Compound; Symmetry; Method; Result
Au2HgSiS2Se2; Fmm2; r2SCAN; softest optical mode frequency at q = 0 (negative if unstable) -33.80 cm⁻¹
BaSeO₃; No. 11; LDA; calculated minimum vertical band gap 3.809 eV